DFT results

[rVV10] Ti3SeS5 in R3 (remark: without LO-TO splitting): highest Γ-point phonon frequency = 342 1/cm